{"compound": "Cd5ZnS5Se", "space_group": "#156", "system": "copper-for-cadmium substitution (Cu(Cd)) (site 2 of 5), 1 out of 20", "method": "r²SCAN", "remark": "doubtful: the moment doesn't fit the electron count, so bands are partly filled on this k-mesh", "computed widest gap near the Fermi level [eV]": 1.121, "computed gap between filled and empty levels [eV]": 0.000}
{"compound": "CdCl2", "system": "Br substituting for Cl in a sheet, 1 in 24", "method": "HSE", "computed widest gap near the Fermi level [eV]": 5.040, "computed gap between filled and empty levels [eV]": 5.040}
{"compound": "silicon", "space_group": "#2", "method": "HSE", "computed widest gap near the Fermi level [eV]": 0.819, "computed gap between filled and empty levels [eV]": 0.819, "measured": "Si (phase not stated): band gap 1.12 eV (near room temperature)"}
{"compound": "MgHgZn3S5", "space_group": "Cm", "method": "HSE06@PBE", "computed widest gap near the Fermi level [eV]": 2.021, "computed gap between filled and empty levels [eV]": 2.021}